Calculated properties

Crystal  Space group  Theory  Modulus of elasticity in shear [GPa]  Elastic modulus [GPa]  ν  Mass per unit volume [g cm⁻³]  Incompressibility K [GPa]  AU
Ba₂Y₃Se₆  #12  r²SCAN+rVV10  28.9  72.6  0.25  5.01  49.4  1.0